Ge4 H7 P3 in R3, no. 146 by hybrid DFT (HSE06) → calculated band gap Eg 3.82 eV
Cs1 Hg1 Sb1 Te3 in P2₁/m, no. 11 by hybrid DFT (HSE06) → calculated band gap Eg 1.45 eV
K3 Se4 V1 in R3c, no. 161 by DFT (PBE) → calculated band gap Eg 1.09 eV
As1 Be1 Li5 S2 in P3m1, no. 156 by hybrid DFT (HSE06) → calculated band gap Eg 2.26 eV